- tetragonal perovskite lead(II) titanate, Sr at the Ti position ($\mathrm{Sr_{Ti}}$): hybrid DFT (HSE06) nearest-neighbor Sr-O distance (charge state 0) 2.32 angstrom, distance of the Sr atom from the lattice site, charge 0 0.21 angstrom, nearest-neighbor Sr-O distance (charge state -2) 2.28 angstrom, distance of the Sr atom from the lattice site, charge -2 0.22 angstrom